Computed values

With r2SCAN ΔSCF on r2SCAN+rVV10 geometries, we obtain for a Ru atom (bonded to 7 C, and to 2 Al and 2 Ru of the surface) of intact adsorbed Ru(EtCp)2 on clean RuAl(110) (adsorption density 1.00 nm⁻²) (remark: its lab check passed, but had no case like this; partly dissociated, with a bond stretched by over 18%; its calibration, in a metal, may not carry over; at best metastable, as a reacted form is lower; less sure for a transition metal in a compound) a Ru 3d5/2 core-level binding energy (CLBE, Fermi-level reference, aligned to one measured peak) of 279.68 eV.

Calculations on a surface Ru atom (bonded to 9 Ru, and to C of the adsorbate; level with the adsorbate-free surface's top heavy atom) beside intact adsorbed 3-hexyne on Ru(0001) (clean surface) (adsorption density 0.99 nm⁻²) with PBEsol ΔSCF on r2SCAN+rVV10 geometries (remark: its lab check passed, but had no case like this) yield a Ru 3d5/2 core-level binding energy (CLBE, Fermi-level reference, aligned to one measured peak) of 279.78 eV and a Ru 3d5/2 relative binding energy (substrate line set to zero) of -0.21 eV.